Ba2SnBi2 (No. 36) was studied in PET-OMat-S (machine-learned potential), where its lowest optical phonon at the zone centre (negative if imaginary) equals 26.22 cm⁻¹.

Within MACE-MPA-0 (machine-learned potential), Ti3PdPt2Si3 (P3m1) is found to have a lowest optical phonon at the zone centre (negative if imaginary) of 44.54 cm⁻¹.

V2Hf2O7 (C2/m) was studied in PET-OMat-S (machine-learned potential), where its lowest optical phonon at the zone centre (negative if imaginary) equals -58.85 cm⁻¹.

Ti5C4 (No. 87) was studied in MACE-MPA-0 (machine-learned potential), where its lowest optical phonon at the zone centre (negative if imaginary) equals 208.3 cm⁻¹.

Within PBEsol, K2HgTiSe4 (No. 121) is found to have a lowest optical phonon at the zone centre (negative if imaginary) of 42.32 cm⁻¹, a mean electronic relative permittivity of 6.758 and a long-wavelength refractive index (mean over directions) of 2.600.

SnB2Te4 (I422) was studied in PET-OMat-S (machine-learned potential), where its lowest optical phonon at the zone centre (negative if imaginary) equals -36.32 cm⁻¹.

Ti3WO8 (No. 71) was studied in PET-OMat-S (machine-learned potential), where its lowest optical phonon at the zone centre (negative if imaginary) equals -79.09 cm⁻¹.

Pd9NiSn2 (No. 123) was studied in PET-OMat-S (machine-learned potential), where its lowest optical phonon at the zone centre (negative if imaginary) equals 63.52 cm⁻¹.

ZrPt6Al (P4/mmm) was studied in HSE06, where its lowest optical phonon at the zone centre (negative if imaginary) equals 84.08 cm⁻¹.

Co8Ag (I4/mmm) was studied in PBEsol, where its lowest optical phonon at the zone centre (negative if imaginary) equals -128.0 cm⁻¹.

HfZrPt12In2 (I4/mmm) was studied in MACE-MPA-0 (machine-learned potential), where its lowest optical phonon at the zone centre (negative if imaginary) equals 67.14 cm⁻¹.

Within PBEsol, ordered Cd0.4Zn0.6Te (No. 119) is found to have a lowest optical phonon at the zone centre (negative if imaginary) of 33.43 cm⁻¹.

Ru4NiGe5 (No. 12) was studied in PBEsol, where its lowest optical phonon at the zone centre (negative if imaginary) equals 86.63 cm⁻¹.

Zr3Pd (No. 223) was studied in PBEsol, where its lowest optical phonon at the zone centre (negative if imaginary) equals 97.17 cm⁻¹.

COTe (No. 160) was studied in r2SCAN+D3(BJ), where its lowest optical phonon at the zone centre (negative if imaginary) equals 77.83 cm⁻¹.

MnRh2Pt6 (No. 12) was studied in SevenNet-0 (machine-learned potential) (remark: not the ground state), where its lowest optical phonon at the zone centre (negative if imaginary) equals 58.21 cm⁻¹.